Within rev-vdW-DF2, ferromagnetic Ni(100) with one Ni atom at a depth of 1.7 Å replaced by Mg is found to have a z(Mg) − z(top atoms of clean surface) of -1.67 Å, an off-site displacement of Mg of 0.02 Å, a nearest-neighbor Mg–Ni distance of 2.49 Å, a Bader effective charge of Mg of 1.50 e, a change in slab magnetic moment of -1.8 μB and a maximum host-atom displacement of 0.11 Å.

Within rev-vdW-DF2, Mg in place of one Ti atom 4.2 Å below the Si-terminated C49-TiSi2(021) surface (axes a < c < b) (remark: the real surface would probably be partly covered by its own adatoms) is found to have a z(Mg) − z(top atoms of clean surface) of -4.10 Å, an off-site displacement of Mg of 0.10 Å, a nearest-neighbor Mg–Si distance of 2.62 Å, a nearest-neighbor Mg–Ti distance of 3.18 Å, a Bader effective charge of Mg of 1.55 e and a maximum host-atom displacement of 0.09 Å.

magnesium replacing one tantalum atom 3.3 Å below the nitrogen-terminated (10$\bar{1}$1) face of ε-phase TaN was studied in rev-vdW-DF2, where its z(Mg) − z(top atoms of clean surface) equals -3.29 Å, its off-site displacement of Mg equals 0.05 Å, its nearest-neighbor Mg–N distance equals 2.05 Å, its nearest-neighbor Mg–Ta distance equals 2.96 Å, its Bader effective charge of Mg equals 1.58 e and its maximum host-atom displacement equals 0.16 Å.